When the reaction HCl(g) → HCl(surface, split or whole) on Si(111):H with one H on every top-layer Si atom, after uptake of 0.9 HCl per nm² (1.15 nm² cell) is calculated with RPBE//r2SCAN+rVV10 (remark: r2SCAN+rVV10 missed its lab check on metals; a rebuilt layer, which a real surface needn't reach), the mean energy of reaction for building up this coverage from zero is 0.03 eV. We ran r2SCAN+rVV10 on atomic F adsorbed on bare TiN(100) (coverage 0.86 per nm²) and found that its length of the shortest adsorbate-to-surface F-Ti bond is 1.82 Å. We ran r2SCAN-D4//PBE0-D3(BJ) on the gas-phase reaction Sn(OMe)4 → SnH(OMe)3 + HCHO (remark: not checked against measurements) and found that its ΔH_rxn at 298 K is 110.1 kJ/mol. We ran r2SCAN+rVV10//rev-vdW-DF2 on CH3C(O)CHC(CH2)O* dissociation to CH3CCHC(CH2)O* and O* on the Co/Si-terminated CoSi(100) surface with 15.4 preadsorbed Si atoms per nm² (1.17 nm² cell) (remark: the same calculation in rev-vdW-DF2 missed its lab check on clean surfaces' barriers; the surface itself rearranges; an adsorbed state may be short-lived; the layer rearranges into a higher form than its reference, and a lower one may exist; the slab's lower magnetic state isn't used) and found that its reaction barrier measured from the adsorbed reactant is 0.29 eV. When an In atom (with a share of the trapped electrons; neighbours O at 2.07, 2.15 and 2.27 Å; nearest metal Ga at 2.70 Å; 2.58 Å from the defect) at interstitial H (charge -1; as a hydroxyl; nearest metals In at 2.6 Å, Ga at 2.6 Å, In at 2.6 Å, Ga at 2.9 Å and Ga at 3.3 Å) in a-In–Ga–Zn–O with cation ratio In:Ga:Zn = 1:2:1 is calculated with r²SCAN (remark: a learned potential made the glass; metals trap two of the electrons, and in HSE06 such forms are almost never as stable as charge +1; includes a lasting rearrangement of the glass), the defect-induced increase in the s-electron population of the atom's sphere is 0.17. We ran r2SCAN+rVV10 on one Zn atom on suspended single-layer 1H-MoS2 with two adjacent S2 double vacancies, each an empty column (where it lands) (remark: this method missed its lab check) and found that its absolute out-of-plane displacement from the sheet mid-plane is 1.73 Å. We ran RPBE//r2SCAN+rVV10 on the reaction SiMe3(NMe2) → C5H14NSi* + H* (by C-H scission, on the surface's metal atoms; SiMe3(NMe2) = (dimethylamino)trimethylsilane) on W(110) with a (2×1) array of threefold-coordinated O adatoms at a coverage of 0.5 ML (1.13 nm² cell) (remark: not checked against measurements) and found that its reaction energy before product desorption, relative to the separated reactants, with the surface annealed is 0.76 eV. We ran rev-vdW-DF2//r2SCAN+rVV10 on the etch reaction ZrF4(s) + 4 C2H6(g) → Zr(C2H5)4(g) + 4 HF(g) of bulk ZrF4 [C2/c] (remark: only r2SCAN+rVV10 has a lab check's verdict) and found that its overall reaction energy per removed atom is 11.98 eV.